compound	system	functional	remark	Bader charge of La [e]	Bader volume of La [Å³]	magnetic moment of La [μB]	distance from La to its nearest atom [Å]
La on W's site in amorphous Ru46W28N26	mean over sites	r2SCAN meta-GGA	a learned potential made the glass	1.52	17.9	0	2.46